{"compound": "Sb₅O₇F", "space_group": "#12", "method": "r2SCAN+rVV10", "Sb–O nearest-neighbor distance [Å]": 1.95, "Sb–F nearest-neighbor distance [Å]": 2.11}
{"compound": "Sr2HfRuO6", "space_group": "Fm-3m", "method": "r2SCAN", "Ru–O nearest-neighbor distance [Å]": 1.97, "Hf–O nearest-neighbor distance [Å]": 2.05, "Sr–O nearest-neighbor distance [Å]": 2.84}
{"compound": "La2ScAu3Ga4", "space_group": "P-4m2", "method": "r2SCAN", "Au–Ga nearest-neighbor distance [Å]": 2.55, "Sc–Ga nearest-neighbor distance [Å]": 2.75, "La–Ga nearest-neighbor distance [Å]": 3.31}
{"compound": "La₂RhGe₃", "space_group": "#69", "method": "r2SCAN", "Rh–Ge nearest-neighbor distance [Å]": 2.45, "La–Rh nearest-neighbor distance [Å]": 3.25, "La–Ge nearest-neighbor distance [Å]": 3.27}
{"compound": "Ti₄Pt₃Cu₄", "space_group": "#71", "method": "r2SCAN", "Ti–Cu nearest-neighbor distance [Å]": 2.57, "Ti–Pt nearest-neighbor distance [Å]": 2.68}
{"compound": "ScZr₃N", "space_group": "#14", "method": "r2SCAN", "Zr–N nearest-neighbor distance [Å]": 2.24, "Sc–Zr nearest-neighbor distance [Å]": 3.20}
{"compound": "La₄FeBi₂", "space_group": "#139", "method": "r2SCAN+rVV10", "La–Fe nearest-neighbor distance [Å]": 2.48, "La–Bi nearest-neighbor distance [Å]": 3.36}
{"compound": "CrUSe₄", "space_group": "#10", "method": "r2SCAN+rVV10", "Cr–Se nearest-neighbor distance [Å]": 2.55, "U–Se nearest-neighbor distance [Å]": 2.71}
{"compound": "AgGa₅Te₈", "space_group": "#111", "method": "r2SCAN+rVV10", "Ga–Te nearest-neighbor distance [Å]": 2.60, "Ag–Te nearest-neighbor distance [Å]": 2.75}
{"compound": "MgPdTi₆S₁₂", "space_group": "#12", "method": "r2SCAN", "Ti–S nearest-neighbor distance [Å]": 2.40, "Mg–S nearest-neighbor distance [Å]": 2.55, "Pd–S nearest-neighbor distance [Å]": 2.55}
{"compound": "Hf₃PdPt₂ZnIn₂", "space_group": "#38", "method": "r2SCAN", "Pd–Zn nearest-neighbor distance [Å]": 2.56, "Pd–In nearest-neighbor distance [Å]": 2.68, "Pt–Zn nearest-neighbor distance [Å]": 2.69, "Hf–Pt nearest-neighbor distance [Å]": 2.76}
{"compound": "Sr₂Ir₃PdSi₄", "space_group": "#115", "method": "r2SCAN", "Ir–Si nearest-neighbor distance [Å]": 2.45, "Pd–Si nearest-neighbor distance [Å]": 2.46, "Sr–Ir nearest-neighbor distance [Å]": 3.23}